DFT results

| crystal | system | method | remark | X-ray absorption onset E_onset at the O K edge (0.25 Mb criterion) [eV] | normalized first moment of the O K-edge XAS spectrum over 528–548 eV [eV] | 1st peak energy in O K-XANES (of 2 peaks) [eV] | photon energy of O K-edge absorption peak 2 of 2 [eV] |
|---|---|---|---|---|---|---|---|
| InGaZnO4 with an amorphous structure | O atom (neighbours Ga at 1.89 Å (which has 4 O), Ga at 2.05 Å (5 O), In at 2.32 Å (5 O), In at 2.35 Å (5 O); 2.8 Å from the defect) at an O vacancy (charge 0; the missing O was bonded to 3 In and 1 Zn; nearest metals Zn at 1.6 Å, In at 1.6 Å, In at 2.3 Å, In at 2.5 Å and Ga at 3.6 Å), convolved with a 1 eV broadening function, energies calibrated on the observed peak of ZnO | r²SCAN with half a core hole | such values missed their lab check; a learned potential made the glass | 531.37 | 538.66 | 535.1 | 538.9 |